{"compound": "ZnHg2Te3", "space_group": "#9", "system": "fluorine-for-tellurium substitution, site 4a: 0.12 0.43 0.36", "method": "r2SCAN+rVV10 with HSE06 band edges", "remark": "further charges may be stable", "(+/−) level relative to the valence band maximum [eV]": 0.57, "(+/−) level's depth below the conduction band minimum [eV]": 0.09}
{"compound": "ZrSiO4", "space_group": "#141", "system": "yttrium-for-zirconium substitution paired with an aluminum-for-silicon substitution", "method": "PBE0", "(0/−) level relative to the valence band maximum [eV]": 0.80, "(−/2−) level relative to the valence band maximum [eV]": 1.54}
{"compound": "Ag3AsS4", "space_group": "#31", "system": "chlorine-for-sulfur substitution, 4b position, fractional coordinates 0.23, 0.66, 0.58", "method": "r2SCAN with HSE06 band edges", "(+/0) level relative to the valence band maximum [eV]": 0.81, "(+/0) level's depth below the conduction band minimum [eV]": 0.75, "(0/−) level relative to the valence band maximum [eV]": 0.87, "(0/−) level's depth below the conduction band minimum [eV]": 0.69}
{"compound": "eulytine-type Bi4Ge3O12", "system": "chlorine-for-oxygen substitution", "method": "HSE06 hybrid DFT", "remark": "further charges may be stable", "(+/−) level relative to the valence band maximum [eV]": 2.97, "(+/−) level's depth below the conduction band minimum [eV]": 1.99}
{"compound": "Ag2VO2(AsO4)", "space_group": "P-1", "system": "Sr on Ag's site, site 2i at 0.31 0.6 0.65", "method": "r2SCAN with HSE06 band edges", "remark": "further charges may be stable", "(+/0) level relative to the valence band maximum [eV]": 2.34, "(+/0) level's depth below the conduction band minimum [eV]": 0.56}
{"compound": "orthorhombic SiAs2", "system": "sulfur-for-arsenic substitution, Wyck. 4h, x/a = 0.05, y/b = 0.89, z/c = 0.5", "method": "HSE06 hybrid DFT", "remark": "further charges may be stable", "(+/−) level relative to the valence band maximum [eV]": 1.44, "(+/−) level's depth below the conduction band minimum [eV]": 0.06}
{"compound": "Ba2Nb2O7", "space_group": "Cmc21", "system": "interstitial H", "method": "HSE06 hybrid DFT", "(+/0) level relative to the valence band maximum [eV]": 3.60, "(+/0) level's depth below the conduction band minimum [eV]": 0.65}
{"compound": "PdNa2O2", "space_group": "#71", "system": "carbon-for-oxygen substitution", "method": "DD-RSH-CAM", "remark": "further charges may be stable", "(2+/+) level relative to the valence band maximum [eV]": 1.53, "(2+/+) level's depth below the conduction band minimum [eV]": 3.33, "(+/0) level relative to the valence band maximum [eV]": 1.76, "(+/0) level's depth below the conduction band minimum [eV]": 3.10, "(0/−) level relative to the valence band maximum [eV]": 2.89, "(0/−) level's depth below the conduction band minimum [eV]": 1.96}
{"compound": "α-quartz SiO2", "space_group": "#154", "system": "nitrogen-for-oxygen substitution paired with a hafnium-for-silicon substitution", "method": "PBE0", "(2+/+) level relative to the valence band maximum [eV]": 1.80, "(+/0) level relative to the valence band maximum [eV]": 2.14, "(0/−) level relative to the valence band maximum [eV]": 4.11}
{"compound": "BaAl2(P2O7)2", "space_group": "P-1", "system": "C on O's site, site 2i at 0.23 0.64 0.98", "method": "r2SCAN with HSE06 band edges", "(2+/+) level relative to the valence band maximum [eV]": 1.64, "(2+/+) level's depth below the conduction band minimum [eV]": 5.84, "(+/0) level relative to the valence band maximum [eV]": 3.64, "(+/0) level's depth below the conduction band minimum [eV]": 3.83, "(0/−) level relative to the valence band maximum [eV]": 3.85, "(0/−) level's depth below the conduction band minimum [eV]": 3.62}
{"compound": "AlN", "space_group": "#136", "system": "interstitial hydrogen", "method": "HSE06 hybrid DFT", "(+/−) level relative to the valence band maximum [eV]": 3.39, "(+/−) level's depth below the conduction band minimum [eV]": 1.82}
{"compound": "Ga2InSb3", "space_group": "#9", "system": "magnesium-for-gallium substitution, site 4a: 0.5 0.25 1.0", "method": "r2SCAN+rVV10 with HSE06 band edges", "(0/−) level relative to the valence band maximum [eV]": 0.01, "(0/−) level's depth below the conduction band minimum [eV]": 0.63}